Computed values

rev-vdW-DF2 predicts that Cu in place of one Si atom 4.5 Å below the Mo/Si-terminated tetragonal MoSi2(110) surface (remark: this method missed its lab check on pure metals; run without spin, though it may be magnetic) has a ΔE_sub (Cu from Cu(s), Si to Si(s)) of 1.71 eV.

BEEF-vdW on rescaled rev-vdW-DF2 geometries gives substitutional Si at a top-layer Al site of the Al/Ni-terminated NiAl(110) surface (remark: the same calculation in rev-vdW-DF2 missed its lab check on pure metals) a ΔE_sub (Si from Si(s), Al to Al(s)) of 0.16 eV and a ΔE_seg (this site minus the equivalent site at 4.2 Å depth) of -0.26 eV.

rev-vdW-DF2 predicts that I substituting for one Ta atom in the first layer of the Ta(110) surface (structural relaxation displaces iodine from the site) (remark: this method missed its lab check on pure metals) has a substitution energy ΔE_sub (I source: HI gas minus 0.5 H2, Ta sink: solid Ta) of -1.67 eV and a ΔE_seg (this site minus the equivalent site at 4.6 Å depth) of -3.33 eV.

BEEF-vdW on rescaled rev-vdW-DF2 geometries predicts that O in place of one Co atom 3.0 Å below the Co/Si-terminated CoSi(100) surface (O relaxes off the site) (remark: the same calculation in rev-vdW-DF2 missed its lab check on pure metals; the clean slab may be magnetic; run without spin, though it may be magnetic) has an E_sub (O vs. H2O(g) − H2(g), Co vs. FM solid Co) of 2.87 eV.

PBEsol on r2SCAN geometries predicts that Mo-site Al in amorphous MoN (mean across local environments, one per site) (remark: not checked against measurements; a learned potential made the glass) has a substitutional defect formation energy (bulk Al and bulk Mo reservoirs) of -0.05 eV.

r2SCAN+rVV10 on rescaled rev-vdW-DF2 geometries predicts that I in place of one Ru atom 4.2 Å below the Al/Ru-terminated RuAl(110) surface (remark: the same calculation in rev-vdW-DF2 missed its lab check on pure metals; the slab may have a lower magnetic state) has a substitution energy ΔE_sub (I source: HI gas minus 0.5 H2, Ru sink: solid Ru) of 4.09 eV.

BEEF-vdW on rescaled rev-vdW-DF2 geometries gives As in place of one Mo atom 2.3 Å below the stepped Mo(321) surface (remark: the same calculation in rev-vdW-DF2 missed its lab check on pure metals) an As-on-Mo defect formation energy E_f (chemical potentials: gas-phase AsH3 − 3/2 H2 for As, elemental solid for Mo) of -0.08 eV and a ΔE_seg (this site minus the equivalent site at 4.0 Å depth) of 0.11 eV.

rev-vdW-DF2 gives one Cu atom filling a single Si vacancy in the uppermost plane of the Ni/Si-terminated NiSi (010) facet (indices refer to a cell with b < a < c) (remark: this method missed its lab check on pure metals) a ΔE_sub (Cu from Cu(s), Si to Si(s)) of 0.93 eV and a ΔE_seg (this site minus the equivalent site at 5.0 Å depth) of -0.32 eV.

RPBE on rescaled rev-vdW-DF2 geometries predicts that P substituting for one Cu atom at a depth of 3.7 Å in Cu(110) (remark: the same calculation in rev-vdW-DF2 missed its lab check on pure metals) has a P-on-Cu defect formation energy E_f (chemical potentials: gas-phase PH3 − 3/2 H2 for P, elemental solid for Cu) of 0.37 eV.

rev-vdW-DF2 predicts that substitutional F on the Ti site 1.3 Å below the Si-terminated C49-TiSi2(021) surface (axes a < c < b, F relaxes off the site) (remark: this method missed its lab check on pure metals; the real surface would probably be partly covered by its own adatoms; a host atom moved far off its site; metastable, as the impurity lies lower away from the site) has a substitution energy ΔE_sub (F source: HF gas minus 0.5 H2, Ti sink: solid Ti) of 2.35 eV and a ΔE_seg (this site minus the equivalent site at 4.5 Å depth) of -1.65 eV.

RPBE on rescaled rev-vdW-DF2 geometries gives B occupying a single Ru vacancy in CsCl-type RuSi, 2.2 Å below the mixed Ru–Si termination of the (110) surface (structural relaxation displaces boron from the site) (remark: the same calculation in rev-vdW-DF2 missed its lab check on pure metals) a B-on-Ru defect formation energy E_f (chemical potentials: gas-phase BH3 − 3/2 H2 for B, elemental solid for Ru) of 1.94 eV and a ΔE_seg (this site minus the equivalent site at 4.2 Å depth) of -0.97 eV.

rev-vdW-DF2 predicts that B in place of one Nb atom 4.6 Å below the Nb(110) surface (remark: this method missed its lab check on pure metals) has a B-on-Nb defect formation energy E_f (chemical potentials: gas-phase BH3 − 3/2 H2 for B, elemental solid for Nb) of 0.14 eV.